Simulation summary

When monoclinic Th5Rh2 (C2/c) is calculated with r2SCAN, the shear modulus is 25 GPa and the Young's modulus is 68 GPa.
We ran r2SCAN on eta carbide (Fe2C) and found that its shear modulus is 107 GPa and its Young's modulus is 279 GPa.
We ran r2SCAN on tetragonal Y5ZnTe4 (I4/m) and found that its shear modulus is 35 GPa and its Young's modulus is 87 GPa.
We ran r2SCAN on orthorhombic Cu2GeSeS2 (Imm2) and found that its shear modulus is 34 GPa and its Young's modulus is 89 GPa.
When monoclinic CaY2Te4 (P2/m) is calculated with r2SCAN, the shear modulus is 23 GPa and the Young's modulus is 57 GPa.
When tetragonal Y4ThN4 (I4/m) is calculated with r2SCAN, the shear modulus is 81 GPa and the Young's modulus is 201 GPa.
When β-manganese orthogermanate is calculated with r2SCAN, the shear modulus is 60 GPa and the Young's modulus is 160 GPa.
When spinel Cu2GeO4 (I41/amd) is calculated with r2SCAN, the shear modulus is 55 GPa and the Young's modulus is 142 GPa.